When Rb2K2ZnSb2 in R-3m is calculated with r²SCAN+rVV10, the distance to the next valence band is 0.00 eV. We ran r²SCAN on barium metaniobate (BaNb2O6) in Pmma, orthorhombic and found that its distance to the next valence band is 0.00 eV. When LaY2ScSe6 in R3, rhombohedral is calculated with r²SCAN+rVV10, the distance to the next valence band is 0.04 eV. We ran r²SCAN+rVV10 on C16H16N2O3S in P-1, triclinic and found that its distance to the next valence band is 0.04 eV. When 2H-LiTaS2 in P63/mmc, hexagonal is calculated with r²SCAN, the distance to the next valence band is 0.72 eV. When Mg6Sn2Si in Immm, orthorhombic is calculated with r²SCAN, the distance to the next valence band is 0.01 eV. We ran r²SCAN on ErWO4Br in P-1, triclinic and found that its distance to the next valence band is 0.52 eV. When BaSr7Ti8O24 in Pm-3m, cubic is calculated with r²SCAN, the distance to the next valence band is 0.00 eV. We ran r²SCAN on SrPrCuSe2S in Cmcm, orthorhombic and found that its distance to the next valence band is 0.00 eV. When MgTiPd2Sb2 in I-42d is calculated with r²SCAN, the distance to the next valence band is 0.06 eV. When C8H10N4O4S in P-1, triclinic is calculated with r²SCAN+rVV10, the distance to the next valence band is 0.24 eV. We ran r²SCAN on ZnPdTeO6 in P-31c, trigonal and found that its distance to the next valence band is 0.00 eV. We ran r²SCAN on pyrite-type cobalt phosphosulphide and found that its distance to the next valence band is 0.09 eV. We ran r²SCAN on Ra2SrV2O8 in R3m and found that its distance to the next valence band is 0.00 eV. When Rb3DyTa2O8 in P-3m1 is calculated with r²SCAN, the distance to the next valence band is 0.00 eV. When Ba2Sn3O8 in C2/m is calculated with r²SCAN, the distance to the next valence band is 0.32 eV.